compound; case; theory; remark; result
amorphous SiO2 surface bearing 4.1 OH groups per nm²; reaction O-H* + Y(MeCp)3 → O-Y(MeCp)2* + MeCpH (Y(MeCp)3 = tris(methylcyclopentadienyl)yttrium), 1.45 nm² cell, gas at 10 Pa; transition-state theory on optB88-vdW//r2SCAN+rVV10; "not checked against measurements; one patch of a glass that a learned potential made; the slab has a lower form"; "Ea for desorption of the gaseous product (Arrhenius, 250 °C) 0.92 eV; 250 °C desorption rate constant of the gaseous product, as log10(k/s⁻¹) 8.8"
bare a-HfO2; reaction Mo(CO)6 → Mo(CO)5* + CO, 1.19 nm² cell, gas at 10 Pa; transition-state theory on r2SCAN+rVV10; one patch of a glass that a learned potential made; "Ea for desorption of the gaseous product (Arrhenius, 250 °C) 0.17 eV; log10 of the product desorption prefactor in s⁻¹ (250 °C) 14.4; 250 °C desorption rate constant of the gaseous product, as log10(k/s⁻¹) 12.8"